Simulation summary

[HSE06] cadmium chromate (CdCrO₄) in No. 63: calculated band gap = 3.5 eV
[r2SCAN] RbCu4PoS2 in P4/mmm: net magnetic moment = 0.0 μB per atom
[r2SCAN] MgPo₆Te₂ in No. 129: least plasma energy over polarisations = 0.06 eV, share of sunlight that a flat surface absorbs = 10 %, plasmonic quality −ε1/ε2 at 350 nm = 3.39, reflectance at 350 nm = 83 %, transmittance of daylight through a film 10 nm thick = 40 %, contrast of the reflectance between polarisations at 350 nm = 8 points
[PBE] Ti-Cu-Ag compound TiCu₄Ag in No. 216: density = 8.32 g/cm³, energy above competing phases = 39 meV/atom, cohesive energy = 3.69 eV/atom, states at Fermi level = 0.90 per eV per atom
[r2SCAN] ZrAl3-type Pd₃Mg: formation energy = -0.5 eV per atom
[r2SCAN] yttrium iridium gallium silicide YIr₃GaSi in No. 187: density = 12.76 g/cm³, cohesive energy = 6.36 eV/atom, states at Fermi level = 0.345 per eV per atom
[r2SCAN] lithium nickel phosphide Li₂NiP₂ in No. 127: formation energy = -0.7 eV per atom
[PBEsol] barium dysprosium sulfide BaDyS₂ in No. 227, wavelength: 555, thickness: 200: redness a* = 28, yellowness b* = -21, chroma C* = 34, share of sunlight that a flat surface absorbs = 49 %, transmittance of daylight through a film 200 nm thick = 30 %, width of the hyperbolic range of photon energy = 0.00 eV
[HSE06] barium copper oxide BaCu₂O₂ in No. 141: net magnetic moment = 0.0 μB per atom
[derived from perturbation theory for the dielectric response (r2SCAN)] potassium tantalum nickel arsenide K₂Ta₂NiAs₄ in No. 21: largest principal refractive index = 3.93, mean Born charge of Ni = -1.99 e
[a switching path (energies and Berry phases in r2SCAN)] sodium lithium magnesium chloride NaLiMg₂Cl₆ in No. 146: ideal switching field = 15.4 MV/cm
[r2SCAN] LiCuThI6 in P3: mean electron effective mass = 2.24 electron masses